DFT results

## Ba3SnTa2O9 (barium tin tantalum oxide) in P63/mmc, hexagonal
r²SCAN results
cell volume per atom: 16.4 A^3/atom

## NbWCr2N2 (niobium tungsten chromium nitride) in P4/nmm, tetragonal, P4/nmm order with 50% unlike pairs
WC results
N(E) within ~0.4 eV of E_F: 0.449 states/eV per atom